Si(110), with one H on each top Si atom, after adsorbing 4.8 HF per nm², reaction HF(g) → HF(surface, split or whole), 1.25 nm² cell
functional: RPBE//r2SCAN+rVV10
remark: r2SCAN+rVV10 missed its lab check on metals; a rebuilt layer, which a real surface needn't reach
cumulative average reaction energy up to this coverage, starting from zero: -0.83 eV
interval-averaged reaction energy (coverage from 3.2/nm² to the current coverage): -1.13 eV

initially bare amorphous HfO2, after replacing 7.5 O per nm² by 2 F each, reaction O(surface) + F2(g) → 2 F(surface) + 1/2 O2(g), 1.20 nm² cell
functional: rev-vdW-DF2//r2SCAN+rVV10
remark: not checked against measurements; a rebuilt layer, which a real surface needn't reach; one patch of a glass that a learned potential made; the slab may be too thin
cumulative average reaction energy up to this coverage, starting from zero: -4.69 eV